First-principles data

We ran LAK on r2SCAN+rVV10 geometries on 2H-MoS2 (P63/mmc) with Sb on 6.25% of the S sites (2.3×10²¹ cm⁻³) (bulk layered crystal, periodic array of neutral dopants, at the undoped r2SCAN+rVV10 lattice, no spin-orbit coupling) (remark: not checked against measurements; its carriers are neither clearly free nor bound) and found that its atom-projected weight of Sb at the conduction band edge EC is 3.1 % and its CBM exchange splitting ΔEex (minority − majority) is 0.035 eV.

We ran r2SCAN on r2SCAN+rVV10 geometries on Sb-substituted 2H-WS₂ (P63/mmc, 6.25% of the S sublattice, 2.3×10²¹ dopants/cm³) (non-SOC calculation, bulk layered phase, ordered array of charge-neutral dopants, undoped lattice constants from r2SCAN+rVV10) (remark: not checked against measurements; its carriers are neither clearly free nor bound) and found that its atom-projected weight of Sb at the conduction band edge EC is 3.6 % and its CBM exchange splitting ΔEex (minority − majority) is 0.021 eV.